According to r²SCAN, an O vacancy near the interface of amorphous HfO2 on amorphous In3GaZn2O8 (0.5 Å into the amorphous In3GaZn2O8 from interface 1, at a site bonded to 1 Ga + 1 Hf + 1 Zn) (remark: one site in one model; shallow levels aren't counted; a lower structure may be missing) has a stable charge with the Fermi level at the VBM of amorphous In3GaZn2O8 of 2 e and a stable charge with the Fermi level at the CBM of amorphous In3GaZn2O8 of 0.00 e.
According to r²SCAN, F$_{i}$ in TaN [P$\bar{6}$m2, no. 187] (under 1 bar each of HF and H2, if no compound forms) (remark: not checked against measurements) has a log10 of the solubility in F atoms per host atom (100 °C) of -55.1, a log10 of the solubility in F atoms per host atom (400 °C) of -33.0 and a log10 of the solubility in F atoms per host atom (800 °C) of -22.7.